First-principles data

Compound; Symmetry; Theory; Shear modulus [GPa]; Young's modulus [GPa]; Poisson ratio; Density [g/cm³]; Hydrostatic bulk modulus [GPa]; Universal anisotropy index; expt.
orthorhombic Cr₂C (dichromium carbide); Pbcn; r²SCAN; 109; 260; 0.19; 6.08; 140; 0.13; -
orthorhombic B4 Hf1 Mn1; Pbam; r²SCAN; 208; 485; 0.17; 8.75; 241; 0.09; -
triclinic C₁₆H₁₂N₂O₂; P1̄; r2SCAN+rVV10; 7.5; 19.6; 0.30; 1.55; 15.5; 3.6; -
FeMoO4Cl; P4/nmm; r2SCAN+U; 16.6; 43.1; 0.30; 3.51; 19.5; 6.6; -
orthorhombic Ga3 La2 Ni2 Zn1; Cmmm; r²SCAN; 39.8; 104; 0.30; 7.06; 87.7; 0.76; -
tetragonal Ag1 Cu1 Zn2; P4/mmm; r²SCAN; 38.3; 104; 0.36; 8.98; 119; 4.4; -
orthorhombic Al1 Hf2 Zn3; Pmm2; r²SCAN; 88.1; 214; 0.21; 9.62; 123; 0.16; -
rhombohedral Nb2 O11 Sr1 V2; R3̄m; r²SCAN; 41.9; 110; 0.32; 3.82; 97.4; 0.53; -
CaYCu4; Immm; r²SCAN; 20.4; 55.9; 0.37; 5.65; 68.5; 0.30; -
tetragonal Ge1 Ru5 Si2 Zr2; P4/mbm; r²SCAN; 101; 263; 0.30; 9.08; 223; 0.13; -
trigonal Ba3 S1 Te2; P3̄m1; r2SCAN+rVV10; 20.6; 52.0; 0.26; 4.92; 36.2; 1.3; -
rhombohedral In4 La1 Sc1 Y2; R3̄m; r²SCAN; 20.4; 55.0; 0.35; 6.38; 59.4; 7.1; -
orthorhombic C1 Ge1 La1 Mn2; Cmcm; r²SCAN; 62.6; 152; 0.21; 6.56; 86.9; 0.26; -
monoclinic Bi1 O9 Sb3; P2₁/m; r²SCAN; 84.5; 211; 0.25; 7.22; 140; 0.59; -
tetragonal Hf1 Mg4 Y5; P4/mmm; r²SCAN; 27.0; 68.0; 0.26; 4.34; 47.0; 3.3; -
monoclinic Ir3 Pd1 Sn4; P2/m; r²SCAN; 54.2; 146; 0.34; 12.3; 154; 1.7; -
cubic Ga1 O1 Sr3; Pm3̄m; r2SCAN+rVV10; 30.6; 74.8; 0.22; 4.37; 45.1; 0.13; -
tetragonal Au3 Mg2 Sc1; P4/mmm; r²SCAN; 37.0; 98.3; 0.33; 10.4; 94.6; 1.2; -
orthorhombic Mg1 S5 Sn1 Sr2; Cmc2₁; r²SCAN; 23.4; 59.6; 0.27; 3.67; 41.7; 0.82; -
CaC2-type cerium dicarbide; -; r²SCAN; 40.9; 105; 0.29; 5.87; 79.9; 7.6; density 5.47 g/cm³
La6Mg23Si; Fm-3m; r²SCAN; 21.2; 53.9; 0.27; 2.99; 39.6; 1.1; -
rhombohedral Ir1 La2 Ru3; R3̄m; r²SCAN; 13.5; 39.4; 0.46; 11.3; 159; 7.5; -
rhombohedral Ag3 Bi2 K2 Rb1; R3̄m; r2SCAN+rVV10; 12.3; 31.1; 0.27; 5.92; 22.1; 0.66; -
tetragonal Ce1 Sc1 Si1; I4/mmm; r²SCAN; 41.1; 101; 0.23; 4.77; 61.4; 0.36; -
orthorhombic Al1 Pt1 Rh1; Pnma; r²SCAN; 87.8; 233; 0.33; 12.8; 226; 0.10; -
monoclinic Au4 Mg1 Pd1; C2/m; r²SCAN; 32.9; 91.5; 0.39; 15.1; 141; 0.99; -
PbS; P63mc; r2SCAN+rVV10; 19.7; 50.3; 0.28; 7.36; 37.3; 0.33; "PbS (Fm-3m): Poisson's ratio 0.267 (treated as isotropic solid), density 7.61 g/cm³ (298 K); PbS (galena, Fm-3m): shear modulus 31.9 GPa (298 K, Voigt-Reuss-Hill average); PbS (rock salt, Fm-3m): Young's modulus 70.2 GPa (ultrasonic sound velocity); PbS (rocksalt (B1), Fm-3m): bulk modulus 62.8 GPa"
monoclinic Ag1 Pd2 Te4; P2/m; r2SCAN+rVV10; 20.2; 54.8; 0.36; 8.03; 62.5; 0.70; -
Sc2FeInC; P4/mmm; r²SCAN; 71.4; 176; 0.24; 5.54; 110; 0.60; -
BaMgGe; P4/nmm; r²SCAN; 24.8; 60.3; 0.21; 4.51; 34.9; 0.54; density 4.54 g/cm³ (anti-PbFCl type, directly measured density)
rhombohedral Mg1 O6 Pt1 Sr3; R3̄c; r²SCAN; 67.3; 170; 0.26; 6.45; 119; 0.18; -
CaLa2Co4Ga2; C2/m; r²SCAN; 27.0; 72.2; 0.34; 6.42; 72.5; 2.2; -